G0W0@ωB97X-D3(BJ)//ωB97X-D3(BJ) gives gaseous Sn(SH)2 (name: bis(sulfanyl)tin) (remark: not checked against measurements) a binding energy of occupied level 8 (counted from the highest, with levels of like energy grouped) of 21.9 eV and a binding energy of occupied level 9 (counted from the highest, with levels of like energy grouped) of 22.5 eV. G0W0@ωB97X-D3(BJ)//ωB97X-D3(BJ) predicts that gaseous InMe(OH)2 (name: dihydroxo(methyl)indium) (remark: not checked against measurements) has a binding energy of occupied level 8 (counted from the highest, with levels of like energy grouped) of 15.9 eV, a binding energy of occupied level 9 (counted from the highest, with levels of like energy grouped) of 22.4 eV, a binding energy of occupied level 10 (counted from the highest, with levels of like energy grouped) of 24.5 eV, a binding energy of occupied level 11 (counted from the highest, with levels of like energy grouped) of 24.8 eV, a binding energy of occupied level 12 (counted from the highest, with levels of like energy grouped) of 24.9 eV and a binding energy of occupied level 13 (counted from the highest, with levels of like energy grouped) of 29.7 eV. G0W0@ωB97X-D3(BJ)//ωB97X-D3(BJ) predicts that gaseous ZnH(CF3) (name: hydrido(trifluoromethyl)zinc) (remark: not checked against measurements) has a binding energy of occupied level 8 (counted from the highest, with levels of like energy grouped) of 19.3 eV, a binding energy of occupied level 9 (counted from the highest, with levels of like energy grouped) of 19.5 eV, a binding energy of occupied level 10 (counted from the highest, with levels of like energy grouped) of 22.9 eV, a binding energy of occupied level 11 (counted from the highest, with levels of like energy grouped) of 37.5 eV and a binding energy of occupied level 12 (counted from the highest, with levels of like energy grouped) of 40.0 eV. G0W0@ωB97X-D3(BJ)//ωB97X-D3(BJ) predicts that gaseous Bi(NH2)3 (name: triamidobismuth) (remark: not checked against measurements) has a binding energy of occupied level 8 (counted from the highest, with levels of like energy grouped) of 26.3 eV. G0W0@ωB97X-D3(BJ)//ωB97X-D3(BJ) gives gaseous SbH2(OSiMe3) (name: dihydrido(trimethylsiloxo)antimony) (remark: not checked against measurements) a binding energy of occupied level 8 (counted from the highest, with levels of like energy grouped) of 13.5 eV, a binding energy of occupied level 9 (counted from the highest, with levels of like energy grouped) of 13.9 eV, a binding energy of occupied level 10 (counted from the highest, with levels of like energy grouped) of 14.3 eV, a binding energy of occupied level 11 (counted from the highest, with levels of like energy grouped) of 14.6 eV, a binding energy of occupied level 12 (counted from the highest, with levels of like energy grouped) of 15.9 eV and a binding energy of occupied level 13 (counted from the highest, with levels of like energy grouped) of 18.7 eV. G0W0@ωB97X-D3(BJ)//ωB97X-D3(BJ) predicts that gaseous GaMe3(OMe2) (name: (dimethyl ether)trimethylgallium) (remark: not checked against measurements) has a binding energy of occupied level 8 (counted from the highest, with levels of like energy grouped) of 15.0 eV, a binding energy of occupied level 9 (counted from the highest, with levels of like energy grouped) of 17.2 eV, a binding energy of occupied level 10 (counted from the highest, with levels of like energy grouped) of 17.3 eV, a binding energy of occupied level 11 (counted from the highest, with levels of like energy grouped) of 21.1 eV, a binding energy of occupied level 12 (counted from the highest, with levels of like energy grouped) of 21.7 eV and a binding energy of occupied level 13 (counted from the highest, with levels of like energy grouped) of 22.0 eV. G0W0@ωB97X-D3(BJ)//ωB97X-D3(BJ) predicts that gaseous Ga(SH)3 (name: tris(sulfanyl)gallium) (remark: not checked against measurements) has a binding energy of occupied level 8 (counted from the highest, with levels of like energy grouped) of 23.0 eV and a binding energy of occupied level 9 (counted from the highest, with levels of like energy grouped) of 27.1 eV. G0W0@ωB97X-D3(BJ)//ωB97X-D3(BJ) predicts that gaseous Zn(OH)2 (name: dihydroxozinc) (remark: not checked against measurements) has a binding energy of occupied level 8 (counted from the highest, with levels of like energy grouped) of 30.1 eV. G0W0@ωB97X-D3(BJ)//ωB97X-D3(BJ) predicts that gaseous PF5 (name: phosphorus pentafluoride) (remark: not checked against measurements) has a binding energy of occupied level 8 (counted from the highest, with levels of like energy grouped) of 21.0 eV, a binding energy of occupied level 9 (counted from the highest, with levels of like energy grouped) of 24.1 eV, a binding energy of occupied level 10 (counted from the highest, with levels of like energy grouped) of 38.2 eV, a binding energy of occupied level 11 (counted from the highest, with levels of like energy grouped) of 38.9 eV and a binding energy of occupied level 12 (counted from the highest, with levels of like energy grouped) of 39.9 eV. G0W0@ωB97X-D3(BJ)//ωB97X-D3(BJ) gives gaseous ZnCl(OPh) (name: chloro(phenoxo)zinc) (remark: not checked against measurements) a binding energy of occupied level 8 (counted from the highest, with levels of like energy grouped) of 13.5 eV, a binding energy of occupied level 9 (counted from the highest, with levels of like energy grouped) of 13.7 eV, a binding energy of occupied level 10 (counted from the highest, with levels of like energy grouped) of 14.6 eV, a binding energy of occupied level 11 (counted from the highest, with levels of like energy grouped) of 14.8 eV, a binding energy of occupied level 12 (counted from the highest, with levels of like energy grouped) of 15.6 eV and a binding energy of occupied level 13 (counted from the highest, with levels of like energy grouped) of 16.0 eV. G0W0@ωB97X-D3(BJ)//ωB97X-D3(BJ) predicts that gaseous SnCl3(OH) (name: trichloro(hydroxo)tin) (remark: not checked against measurements) has a binding energy of occupied level 8 (counted from the highest, with levels of like energy grouped) of 16.4 eV, a binding energy of occupied level 9 (counted from the highest, with levels of like energy grouped) of 18.3 eV, a binding energy of occupied level 10 (counted from the highest, with levels of like energy grouped) of 25.4 eV, a binding energy of occupied level 11 (counted from the highest, with levels of like energy grouped) of 26.1 eV and a binding energy of occupied level 12 (counted from the highest, with levels of like energy grouped) of 31.3 eV. G0W0@ωB97X-D3(BJ)//ωB97X-D3(BJ) gives gaseous SnH2(OH)2 (name: dihydridodihydroxotin) (remark: not checked against measurements) a binding energy of occupied level 8 (counted from the highest, with levels of like energy grouped) of 18.2 eV and a binding energy of occupied level 9 (counted from the highest, with levels of like energy grouped) of 30.3 eV. G0W0@ωB97X-D3(BJ)//ωB97X-D3(BJ) predicts that gaseous GaCl(NMe2)2 (name: chlorobis(dimethylamido)gallium) (remark: not checked against measurements) has a binding energy of occupied level 8 (counted from the highest, with levels of like energy grouped) of 13.9 eV, a binding energy of occupied level 9 (counted from the highest, with levels of like energy grouped) of 15.2 eV, a binding energy of occupied level 10 (counted from the highest, with levels of like energy grouped) of 15.5 eV, a binding energy of occupied level 11 (counted from the highest, with levels of like energy grouped) of 15.9 eV, a binding energy of occupied level 12 (counted from the highest, with levels of like energy grouped) of 16.8 eV and a binding energy of occupied level 13 (counted from the highest, with levels of like energy grouped) of 20.2 eV. G0W0@ωB97X-D3(BJ)//ωB97X-D3(BJ) gives gaseous GaBr3(SMe2) (name: tribromo(dimethyl sulfide)gallium) (remark: not checked against measurements) a binding energy of occupied level 8 (counted from the highest, with levels of like energy grouped) of 14.9 eV, a binding energy of occupied level 9 (counted from the highest, with levels of like energy grouped) of 15.6 eV, a binding energy of occupied level 10 (counted from the highest, with levels of like energy grouped) of 16.0 eV, a binding energy of occupied level 11 (counted from the highest, with levels of like energy grouped) of 16.6 eV, a binding energy of occupied level 12 (counted from the highest, with levels of like energy grouped) of 16.8 eV and a binding energy of occupied level 13 (counted from the highest, with levels of like energy grouped) of 21.1 eV. G0W0@ωB97X-D3(BJ)//ωB97X-D3(BJ) predicts that gaseous BH2(OMe) (name: methoxyborane) (remark: not checked against measurements) has a binding energy of occupied level 8 (counted from the highest, with levels of like energy grouped) of 23.4 eV and a binding energy of occupied level 9 (counted from the highest, with levels of like energy grouped) of 32.2 eV. G0W0@ωB97X-D3(BJ)//ωB97X-D3(BJ) gives gaseous CF3SF5 (name: trifluoromethylsulfur pentafluoride) (remark: not checked against measurements) a binding energy of occupied level 8 (counted from the highest, with levels of like energy grouped) of 21.5 eV, a binding energy of occupied level 9 (counted from the highest, with levels of like energy grouped) of 22.0 eV, a binding energy of occupied level 10 (counted from the highest, with levels of like energy grouped) of 22.7 eV, a binding energy of occupied level 11 (counted from the highest, with levels of like energy grouped) of 24.6 eV, a binding energy of occupied level 12 (counted from the highest, with levels of like energy grouped) of 27.1 eV and a binding energy of occupied level 13 (counted from the highest, with levels of like energy grouped) of 38.6 eV. G0W0@ωB97X-D3(BJ)//ωB97X-D3(BJ) gives gaseous GaMe2(NEt2) (name: (diethylamido)dimethylgallium) (remark: not checked against measurements) a binding energy of occupied level 8 (counted from the highest, with levels of like energy grouped) of 13.9 eV, a binding energy of occupied level 9 (counted from the highest, with levels of like energy grouped) of 13.9 eV, a binding energy of occupied level 10 (counted from the highest, with levels of like energy grouped) of 14.5 eV, a binding energy of occupied level 11 (counted from the highest, with levels of like energy grouped) of 15.7 eV, a binding energy of occupied level 12 (counted from the highest, with levels of like energy grouped) of 16.4 eV and a binding energy of occupied level 13 (counted from the highest, with levels of like energy grouped) of 18.7 eV. G0W0@ωB97X-D3(BJ)//ωB97X-D3(BJ) predicts that gaseous AlH2(NHtBu) (name: (tert-butylamido)dihydridoaluminium) (remark: not checked against measurements) has a binding energy of occupied level 8 (counted from the highest, with levels of like energy grouped) of 14.0 eV, a binding energy of occupied level 9 (counted from the highest, with levels of like energy grouped) of 14.7 eV, a binding energy of occupied level 10 (counted from the highest, with levels of like energy grouped) of 15.3 eV, a binding energy of occupied level 11 (counted from the highest, with levels of like energy grouped) of 15.7 eV, a binding energy of occupied level 12 (counted from the highest, with levels of like energy grouped) of 16.2 eV and a binding energy of occupied level 13 (counted from the highest, with levels of like energy grouped) of 18.5 eV. G0W0@ωB97X-D3(BJ)//ωB97X-D3(BJ) gives gaseous GaCl3(NHMe2) (name: trichloro(dimethylamine)gallium) (remark: not checked against measurements) a binding energy of occupied level 8 (counted from the highest, with levels of like energy grouped) of 15.3 eV, a binding energy of occupied level 9 (counted from the highest, with levels of like energy grouped) of 15.5 eV, a binding energy of occupied level 10 (counted from the highest, with levels of like energy grouped) of 16.8 eV, a binding energy of occupied level 11 (counted from the highest, with levels of like energy grouped) of 17.7 eV, a binding energy of occupied level 12 (counted from the highest, with levels of like energy grouped) of 18.7 eV and a binding energy of occupied level 13 (counted from the highest, with levels of like energy grouped) of 22.8 eV. G0W0@ωB97X-D3(BJ)//ωB97X-D3(BJ) gives gaseous SiCl(SH) (name: chloro(sulfanyl)silicon) (remark: not checked against measurements) a binding energy of occupied level 8 (counted from the highest, with levels of like energy grouped) of 23.1 eV and a binding energy of occupied level 9 (counted from the highest, with levels of like energy grouped) of 25.4 eV. G0W0@ωB97X-D3(BJ)//ωB97X-D3(BJ) predicts that gaseous TeBr4 (name: tellurium tetrabromide) (remark: not checked against measurements) has a binding energy of occupied level 8 (counted from the highest, with levels of like energy grouped) of 14.6 eV, a binding energy of occupied level 9 (counted from the highest, with levels of like energy grouped) of 20.5 eV, a binding energy of occupied level 10 (counted from the highest, with levels of like energy grouped) of 23.6 eV, a binding energy of occupied level 11 (counted from the highest, with levels of like energy grouped) of 25.1 eV and a binding energy of occupied level 12 (counted from the highest, with levels of like energy grouped) of 26.3 eV. G0W0@ωB97X-D3(BJ)//ωB97X-D3(BJ) predicts that gaseous SnMe2Br2 (name: dibromodimethyltin) (remark: not checked against measurements) has a binding energy of occupied level 8 (counted from the highest, with levels of like energy grouped) of 22.9 eV, a binding energy of occupied level 9 (counted from the highest, with levels of like energy grouped) of 23.5 eV and a binding energy of occupied level 10 (counted from the highest, with levels of like energy grouped) of 24.1 eV.